Calculated properties

NpO3 in I4/mcm / DFT-r2SCAN / nearest neighbours (Np–O): 1.87 Å
Rh2PdZn3 in P4/mmm / DFT-r2SCAN / elastic constant (C11): 249 GPa / elastic constant (C12): 153 GPa / elastic constant (C13): 149 GPa / elastic constant (C33): 252 GPa / elastic constant (C44): 101 GPa / elastic constant (C66): 105 GPa
CsK2MnBr5 in I4/mcm / r2SCAN+U+rVV10 / quadrupole coupling size (K): 1.91 MHz / highest NQR line (K): 0.958 MHz / field gradient Vzz (Mn): -2.09 ×10²¹ V/m² / field gradient's asymmetry (Mn): 0.00 / quadrupole coupling size (Mn): 16.7 MHz / highest NQR line (Mn): 5.00 MHz
TiRhPtSn in I-4m2 / DFT-r2SCAN / wavelength (dip in reflectance): 670 nm / reflectance (dip in reflectance): 49 %
La3Cu3Ga in Cmcm / DFT-r2SCAN / field gradient Vzz (Ga): 1.28 ×10²¹ V/m² / field gradient's asymmetry (Ga): 0.26 / quadrupole coupling size (Ga): 5.28 MHz / highest NQR line (Ga): 2.67 MHz
SrCuAuP in P4/nmm / DFT-r2SCAN / interband ε2 (0.5 eV): 33 / interband ε2 (0.75 eV): 19 / interband ε2 (1 eV): 11 / interband ε2 (1.25 eV): 11 / interband ε2 (1.5 eV): 10 / interband ε2 (2 eV): 7.3
SmAuPb in P63/mmc / DFT-r2SCAN / mean Bader basin volume (Sm): 20.5 Å³ / mean Bader basin volume (Au): 27.5 Å³ / mean Bader basin volume (Pb): 28.7 Å³
Ir2AgB2 in I4/mmm, 193Ir Mössbauer resonance / DFT-r2SCAN / isomer shift against Ir metal (Ir): 0.13 mm/s